rhombohedral Ag₃CuSe₂ (space group R32), (11-20)-plane biaxial strain: -1.5%, cell clamped out of plane | GGA-PBEsol | mean density of states in a window of roughly ±0.2 eV centred on E_F: 0.049 states/eV per atom | E_strain: 5.416 meV per atom | average in-plane normal stress (+ tensile, − compressive): -2.872 GPa
Ni5S (space group P-1), on the lattice of Pd5S | GGA-PBEsol (remark: doubtful: the cells may differ in a second way, such as a distortion that only some of them made, so their differences needn't come from the stated change) | mean density of states in a window of roughly ±0.2 eV centred on E_F: 1.716 states/eV per atom | spin polarization near the Fermi level: -43.82 % | maximum site-projected spin moment: 0.491 μB
orthorhombic Ti₂Pd₃NiGe₃ (space group Amm2), +1.5% (001) biaxial strain | GGA-PBEsol | mean density of states in a window of roughly ±0.2 eV centred on E_F: 0.971 states/eV per atom | E_strain: 4.499 meV per atom | average in-plane normal stress (+ tensile, − compressive): 3.429 GPa
cubic ZrRuFePb (space group F-43m) | vdW-DF-C09 | mean density of states in a window of roughly ±0.2 eV centred on E_F: 0.267 states/eV per atom | average electron speed at the Fermi level: 2.111 10⁵ m/s | Voigt–Reuss–Hill shear modulus: 87.01 GPa | Young's modulus (Voigt–Reuss–Hill average): 226.5 GPa | C11: 292.6 GPa | C12: 139.4 GPa
Zr2Si (space group I4/mcm), +1.2% uniaxial strain along [110] | DFT-LDA | mean density of states in a window of roughly ±0.2 eV centred on E_F: 0.536 states/eV per atom
orthorhombic LaGd₅IrSe₂ (space group Amm2) | HSE | mean density of states in a window of roughly ±0.2 eV centred on E_F: 0.686 states/eV per atom | spin polarization near the Fermi level: -11.85 % | maximum site-projected spin moment: 7.364 μB
Ba2CdPb7 (space group P-4m2), on the lattice of Ba2CdIn7 | mBEEF | mean density of states in a window of roughly ±0.2 eV centred on E_F: 0.373 states/eV per atom
tetragonal Ce₂Pd₄CuGa₃ (space group P-4m2) | GGA-PBEsol (remark: doubtful) | mean density of states in a window of roughly ±0.2 eV centred on E_F: 1.607 states/eV per atom
tetragonal HfNb₉ (space group P4/mmm) | GGA-PBEsol | mean density of states in a window of roughly ±0.2 eV centred on E_F: 1.545 states/eV per atom
rhombohedral Rh₃Ni (space group R-3m) | DFT-LDA | mean density of states in a window of roughly ±0.2 eV centred on E_F: 1.519 states/eV per atom | average electron speed at the Fermi level: 3.757 10⁵ m/s | spin polarization near the Fermi level: -11.26 % | maximum site-projected spin moment: 0.386 μB
Se (space group Pm-3m) | GGA-PBEsol | mean density of states in a window of roughly ±0.2 eV centred on E_F: 0.499 states/eV per atom | average electron speed at the Fermi level: 15.81 10⁵ m/s
rhombohedral HfInSe₂ (space group R-3m) | GGA-PBEsol | mean density of states in a window of roughly ±0.2 eV centred on E_F: 0.438 states/eV per atom | average electron speed at the Fermi level: 6.089 10⁵ m/s